DFT results

O atom in an interstitial site of the asymmetric 77° (9 -5 -4 -3)/(-3 8 -5 -7) GB in hcp Ru, stability rank 85 (of 116 sites, from the most stable down) by ML interatomic potential, 1.09 solute atoms per nm² of area
functional: GGA-PBEsol
remark: not checked against measurements; may depend on the cell's size
segregation energy vs. lowest-energy bulk site in Ru (E_seg < 0: bound): -0.45 eV